First-principles data

Crystal  Symmetry  Theory  ρ [g/cm3]  Energy relative to competing phases [meV per atom]  Cohesion energy [eV/atom]
Ca2AgKBr6  No. 36  r²SCAN+rVV10  3.88  21  3.60